First-principles data

Within hybrid DFT (HSE06), O2 Rb1 Y1 in R-3m is found to have a photon energy at which the absorption coefficient reaches 10 μm⁻¹ of 5.819 eV, a power reflection coefficient at 589 nm of 8.436 %, a real refractive index (589 nm) of 1.819, an extinction coefficient k at 589 nm of 0.000, a real refractive index (193 nm) of 2.092 and an extinction coefficient k at 193 nm of 0.510.

HfAl2Si in Cmcm was studied in AM05, where its volume equals 16.2 Å³ per atom.

Within OFR2, Ge2 Pd1 Pt5 Si1 in Amm2 is found to have a ΔH_f of -0.49 eV per atom.

Within PET-OMat-S (machine-learned potential), Cu1 Nb1 Pt2 in Pmmm is found to have a Voigt–Reuss–Hill shear modulus of 93.14 GPa, a Young's modulus (Voigt–Reuss–Hill average) of 245.3 GPa, a VRH Poisson's ratio of 0.317, a longitudinal wave velocity of the polycrystalline aggregate of 4.826 km/s, a transverse sound velocity v_t of the polycrystalline aggregate of 2.498 km/s and an elastic Debye temperature θ_D of 336.1 K.